[r²SCAN+rVV10] MoOCl4 adsorbed on bare CoSi2(111), ending in a Si-Co-Si trilayer, coverage 0.91 per nm², intact (remark: partly dissociated, with a bond stretched by over 18%; at best metastable, as a reacted form is lower in r2SCAN+rVV10): d_min(Mo_ads-Co_surf) = 2.82 Å, d_min(Mo_ads-Si_surf) = 2.61 Å, d_min(Cl_ads-Co_surf) = 2.36 Å, d_min(Cl_ads-Si_surf) = 2.23 Å, d_min(O_ads-Si_surf) = 1.66 Å, maximum adsorption-induced Mo–Cl bond length change = 0.554 Å